Calculated properties

Q: What does DFT-PBEsol give for ScTaPd6 intermetallic (P4/mmm, no. 123)?
A: The lattice constant a is 3.921 Å, the lattice constant c is 7.863 Å, the density is 11.88 g/cm³, the mean distance to the nearest neighbour is 2.745 Å, the shortest distance from Ta to its first shell of neighbours is 2.735 Å and the longest distance from Ta to its first shell of neighbours is 2.772 Å.

Q: What does DFT-PBEsol give for the hafnium nickel germanide HfNiGe2 (Pmn2_1, no. 31) (under uniaxial strain of +1.2% in the [001] direction)?
A: The lattice constant a is 3.871 Å, the lattice constant b is 5.949 Å, the lattice constant c is 5.466 Å, the density is 10.09 g/cm³, the mean distance to the nearest neighbour is 2.468 Å and the shortest distance from Hf to its first shell of neighbours is 2.701 Å.

Q: What does rev-vdW-DF2 give for Mo4S5SeTe2 (Cm, no. 8) (-0.75% (100) biaxial strain)?
A: The lattice constant a is 26.86 Å, the lattice constant b is 3.254 Å, the lattice constant c is 5.602 Å, the density is 6.072 g/cm³, the mean distance to the nearest neighbour is 2.468 Å and the shortest distance from Mo to its first shell of neighbours is 2.389 Å.

Task: estimate the DFT-PBE result for the lithium cobalt rhodium oxide Li2CoRhO4 (C2/m, no. 12).
Answer: lattice constant a 9.535 Å, lattice constant b 2.944 Å, lattice constant c 5.167 Å, density 5.575 g/cm³, mean distance to the nearest neighbour 1.997 Å and β of the conventional cell 100.1 °

Task: estimate the DFT-PBEsol result for body-centered cubic gold.
Answer: lattice constant a 3.243 Å, density 19.17 g/cm³ and mean distance to the nearest neighbour 2.809 Å
As measured, Au (ccp, Fm-3m) has a density of 19.32 g/cm³ (293 K).

Task: estimate the DFT-PBE result for Sn3SiO8 (Cmmm, no. 65).
Answer: lattice constant a 6.607 Å, lattice constant b 6.622 Å, lattice constant c 6.229 Å, density 6.242 g/cm³, mean distance to the nearest neighbour 1.928 Å and shortest distance from O to its first shell of neighbours 1.835 Å

Q: What does DFT-PBE give for potarite (PdHg)?
A: The lattice constant a is 3.083 Å, the lattice constant c is 3.813 Å, the density is 14.06 g/cm³ and the mean distance to the nearest neighbour is 2.896 Å.
In the lab, it shows a = 3.02, c = 3.706 Å (potarite, tetragonal) and a density of 14.88 g/cm³ (potarite, measured on natural mineral).

Task: estimate the DFT-PBEsol result for Ir2PtCuAl8 intermetallic (C222, no. 21) (under uniaxial strain of +1.2% in the [001] direction).
Answer: lattice constant a 5.219 Å, lattice constant b 8.409 Å, lattice constant c 8.542 Å, density 7.609 g/cm³, mean distance to the nearest neighbour 2.584 Å and shortest distance from Pt to its first shell of neighbours 2.586 Å

Task: estimate the DFT-PBE result for the manganese iridium silicide MnIrSi (Pnma, no. 62).
Answer: lattice constant a 6.040 Å, lattice constant b 3.859 Å and lattice constant c 7.243 Å

Q: What does DFT-PBEsol give for Zr3MoN4 (Cmmm) (+0.75% uniaxial strain along [010])?
A: The lattice constant a is 6.290 Å, the lattice constant b is 9.040 Å, the lattice constant c is 3.188 Å, the density is 7.796 g/cm³, the mean distance to the nearest neighbour is 2.239 Å and the shortest distance from N to its first shell of neighbours is 2.239 Å.

Q: What does DFT-PBEsol give for In2GaAlO6 (R3) (+0.5% biaxial strain in the (11-20) plane)?
A: The lattice constant a is 5.250 Å, the lattice constant c is 13.83 Å, the density is 6.403 g/cm³, the mean distance to the nearest neighbour is 1.978 Å, the shortest distance from Al to its first shell of neighbours is 1.928 Å and the longest distance from Al to its first shell of neighbours is 1.974 Å.

Task: estimate the DFT-r2SCAN result for the yttrium indium gallium oxide Y2InGaO6 (R3, no. 146) (at 16 GPa).
Answer: lattice constant a 5.421 Å, lattice constant c 13.91 Å, density 6.451 g/cm³, mean distance to the nearest neighbour 2.019 Å, shortest distance from O to its first shell of neighbours 1.948 Å and longest distance from O to its first shell of neighbours 2.359 Å